DFT results

formula & symmetry & case & functional & remark & result & experimental value \\
\hline
cubic PtZrSi & #216 & - & GGA-PBEsol & doubtful & average κL at 300 K 16.42 W/m-K; isotopically pure lattice thermal conductivity κ_pure at 300 K, averaged over x, y and z 16.81 W/m-K & - \\
rhombohedral CaMgS₂ & #166 & - & PET-OMat-S (machine-learned potential) & - & average κL at 300 K 8.428 W/m-K; lattice thermal conductivity perpendicular to the c axis at 300 K 7.931 W/m-K; c-axis κ_lat at 300 K 9.424 W/m-K; isotopically pure lattice thermal conductivity κ_pure at 300 K, averaged over x, y and z 8.724 W/m-K & - \\
rhombohedral AlZnScO₄ & #160 & -3.6% uniaxial deformation along [0001] & r²SCAN & - & average κL at 300 K 16.40 W/m-K; lattice thermal conductivity perpendicular to the c axis at 300 K 19.49 W/m-K; c-axis κ_lat at 300 K 10.24 W/m-K; isotopically pure lattice thermal conductivity κ_pure at 300 K, averaged over x, y and z 16.69 W/m-K & - \\
zinc-blende ZnO & - & - & PET-MAD-S 1.6 (machine-learned potential) & - & average κL at 300 K 63.90 W/m-K; isotopically pure lattice thermal conductivity κ_pure at 300 K, averaged over x, y and z 72.22 W/m-K & ZnO (P63mc): thermal conductivity = 0.6 W/(cm K) \\